Simulation summary

| compound | symmetry | case | functional | remark | result |
|---|---|---|---|---|---|
| CdSnP2 | R3m | (11-20) surface, 6.3 Å film | PBEsol+D3(BJ) | doubtful: it includes the strain energy of another functional's geometry | surface energy 0.83 J/m2 |
| (11-20) LiMoC₂ surface | #166 | 9.2 Å slab | DFT-PBEsol | - | surface energy 1.29 J/m2 |
| Si2CGe | P3m1 | - | revTPSS | - | density of states within about 0.4 eV of the Fermi level 0.219 states/eV per atom |
| Co₃NiGeSi₃ | #146 | - | SCAN | - | density of states within about 0.4 eV of the Fermi level 0.338 states/eV per atom |
| (001) orthorhombic silver(I) sulfate surface | #70 | 12.3 Å slab | DFT-PBE | - | ionization energy 6.25 eV |
| HfTiSi2 | Pmc21 | neutral H interstitial, 32-atom cell, from the pure elements | PET-OMat-S (machine-learned potential) | - | defect formation energy 0.19 eV |
| SrBaH4 | P4/mmm | (101) surface, 3.5 Å film | HSEsol | - | ionization energy 5.03 eV |
| CdFeBr4 | C2/m | - | rVV10 | - | energy of formation -0.88 eV/atom |